Computed values

| crystal | system | theory | remark | quadrupole coupling C_Q of ¹⁷O [MHz] | field-gradient asymmetry η |
|---|---|---|---|---|---|
| low-density a-InGaZnO₄ (ρ = 5.53 g/cm³) | O atom (bonded to 2 In, 1 Ga and 1 Zn at 1.90 to 2.26 Å), melt-quench model no. 7, without defects | DFT-r2SCAN | such values missed their lab check; a learned potential made the glass | 3.54 | 0.37 |